1. Sr2FeNiO6 [Fm-3m], neutral Fe-on-Ni antisite, 40-atom cell: DFT (r2SCAN) mean outward shift of the defect site's first shell of neighbours -0.043 Å, largest shift of a host atom 0.043 Å
2. rhombohedral RbScTl2I6 [R3], point defect Rb_Tl^× (site 1 of 2), 30-atom host supercell: DFT (r2SCAN) mean outward shift of the defect site's first shell of neighbours 0.097 Å, largest shift of a host atom 0.436 Å
3. orthorhombic Au5Sb3 [Pmm2], point defect Au_Sb^× (site 3 of 3), 32-atom host supercell: DFT (PBEsol) mean outward shift of the defect site's first shell of neighbours -0.088 Å, largest shift of a host atom 0.173 Å
4. tetragonal Zr2PtPdCu2In2 [P-4m2], point defect Zr_Pd^×, 32-atom host supercell: DFT (r2SCAN) mean outward shift of the defect site's first shell of neighbours 0.098 Å, largest shift of a host atom 0.128 Å
5. tetragonal MgTiCu4In2 [P4/mmm], point defect V_In^× (site 1 of 2), 32-atom host supercell: DFT (r2SCAN) mean outward shift of the defect site's first shell of neighbours -0.344 Å, largest shift of a host atom 0.344 Å
6. tetragonal Hf4InGa [P4/mcc], point defect V_Hf^×, 24-atom host supercell: DFT (r2SCAN) mean outward shift of the defect site's first shell of neighbours -0.464 Å, largest shift of a host atom 1.401 Å
7. trigonal Ta3NbC2N2 [P3m1], point defect C_N^× (next to 4 Ta), 32-atom host supercell: DFT (r2SCAN) mean outward shift of the defect site's first shell of neighbours 0.021 Å, largest shift of a host atom 0.059 Å
8. ScAuGa [P-6m2], neutral Au-on-Ga antisite, 36-atom cell: DFT (r2SCAN) mean outward shift of the defect site's first shell of neighbours 0.047 Å, largest shift of a host atom 0.492 Å
9. rhombohedral Zn2SeTe [R3m], point defect V_Te^× (site 1 of 4), 48-atom host supercell: DFT (r2SCAN) mean outward shift of the defect site's first shell of neighbours -0.332 Å, largest shift of a host atom 1.343 Å
10. monoclinic FrCuCl3 [C2/c], point defect V_Cu^×, 30-atom host supercell: DFT (r2SCAN) mean outward shift of the defect site's first shell of neighbours 0.357 Å, largest shift of a host atom 0.494 Å
11. Ta2Mo2Se5Te3 [P3m1], neutral Ta-on-Mo antisite (next to 6 Se), 36-atom cell: r2SCAN+rVV10 mean outward shift of the defect site's first shell of neighbours 0.028 Å, largest shift of a host atom 0.030 Å
12. cubic AgInBi [F-43m], point defect V_Bi^×, 24-atom host supercell: DFT (r2SCAN) mean outward shift of the defect site's first shell of neighbours -0.080 Å, largest shift of a host atom 0.113 Å
13. hexagonal BaAlBO3F2 [P63/m], point defect V_Al^×, 48-atom host supercell: DFT (r2SCAN) mean outward shift of the defect site's first shell of neighbours 0.240 Å, largest shift of a host atom 0.246 Å
14. monoclinic Ga3Al3NAs5 [Pm], point defect Al_As^× (site 1 of 5), 24-atom host supercell: DFT (r2SCAN) mean outward shift of the defect site's first shell of neighbours 0.104 Å, largest shift of a host atom 0.165 Å
15. rhombohedral Ba2BiNbO6 [R-3], point defect V_Ba^×, 30-atom host supercell: hybrid DFT (HSE06) (remark: doubtful: the result may have an error that comes from the set-up or the analysis) mean outward shift of the defect site's first shell of neighbours 0.218 Å
16. trigonal Zr3Ta2AlC2 [P3m1], point defect V_Ta^× (site 1 of 2), 32-atom host supercell: DFT (r2SCAN) mean outward shift of the defect site's first shell of neighbours 0.058 Å, largest shift of a host atom 0.100 Å
17. rhombohedral In3Ga4AlN8 [R3m], point defect V_Ga^× (site 2 of 4), 48-atom host supercell: DFT (r2SCAN) mean outward shift of the defect site's first shell of neighbours 0.279 Å, largest shift of a host atom 0.305 Å
18. trigonal ZrTi3Zn8 [P3m1], point defect V_Ti^× (next to 4 Ti and 12 Zn), 36-atom host supercell: DFT (r2SCAN) mean outward shift of the defect site's first shell of neighbours 0.003 Å, largest shift of a host atom 0.061 Å
19. cubic Cs2LuAgBr6 [Fm-3m], point defect V_Cs^×, 30-atom host supercell: DFT (r2SCAN) mean outward shift of the defect site's first shell of neighbours 0.081 Å, largest shift of a host atom 0.164 Å
20. orthorhombic Pt3Pd13 [Amm2], point defect Pt_Pd^× (site 7 of 7), 32-atom host supercell: DFT (r2SCAN) mean outward shift of the defect site's first shell of neighbours -0.001 Å, largest shift of a host atom 0.011 Å
21. trigonal HfPtSe2Te2 [P-3m1], point defect Se_Te^×, 24-atom host supercell: r2SCAN+rVV10 mean outward shift of the defect site's first shell of neighbours -0.044 Å, largest shift of a host atom 0.044 Å
22. tetragonal RuIr3 [P4/mmm], point defect V_Ir^× (next to 12 Ir), 32-atom host supercell: DFT (r2SCAN) mean outward shift of the defect site's first shell of neighbours -0.021 Å, largest shift of a host atom 0.027 Å
23. MnFe2Ni [P-6m2], neutral Fe-on-Ni antisite, 36-atom cell: DFT (r2SCAN) mean outward shift of the defect site's first shell of neighbours 0.017 Å, largest shift of a host atom 0.060 Å
24. orthorhombic Mo4NiCuAl10 [Pmmm], point defect V_Al^× (next to 6 Al, 2 Cu and 4 Mo), 32-atom host supercell: DFT (r2SCAN) mean outward shift of the defect site's first shell of neighbours -0.047 Å, largest shift of a host atom 0.154 Å